DFT results

Crystal, Symmetry, Case, Theory, E_ads(F) from r2SCAN [eV]
(11-20) GaNbTi surface, P63/mmc, -, r²SCAN, -2.546
(10-12) Zr2HfN3 surface, P-3m1, -, r²SCAN, -2.776
(100) Cu4Pd8Y surface, I4/mmm, -, r²SCAN, -1.247
(110) Pt2Mo-type Ni2Mo surface, Immm, -, r²SCAN, -1.17
Cr, Im-3m, "(110) surface, slab: large", r²SCAN, -1.843
(010) MoTa2Ti surface, Immm, -, r²SCAN, -2.657
(301) Ni8U surface, I4/mmm, -, r²SCAN, -1.54
GaCuNb, Amm2, -, r²SCAN, -2.057
Hf2ZrSi2, P4/mbm, -, r²SCAN, -2.829
(10-14) ZrPrN2 surface, R-3m, -, r²SCAN, -2.613
(001) ThCr2Si2-type Ni2BaAs2 surface, -, slab: large, r²SCAN, -2.229
(31-1) Nb2Ti2C3 surface, C2/m, -, r²SCAN, -1.795